Simulation summary

## tetragonal GaRh5Mg4 [P4/mmm]
r²SCAN results
remark: metallic, and in good metals electrons carry most of the heat
K/G: 1.90
P-wave velocity VP: 5.54 km s⁻¹
transverse speed of sound: 3.08 km s⁻¹
Debye-averaged speed of sound: 3.43 km s⁻¹
Debye temperature TD: 419 K
lower limit of lattice thermal conductivity: 1.1 W/m·K

## orthorhombic Pd4Hf3Si4 [Immm]
r²SCAN results
remark: metallic, and in good metals electrons carry most of the heat
K/G: 1.95
P-wave velocity VP: 5.47 km s⁻¹
transverse speed of sound: 3.02 km s⁻¹
Debye-averaged speed of sound: 3.36 km s⁻¹
Debye temperature TD: 398 K
lower limit of lattice thermal conductivity: 1.0 W/m·K